Q: What does PBEsol give for beta-tin nitride (0001) (t_film = 5.2 Å)?
A: The surface formation energy is 1.71 J m-2.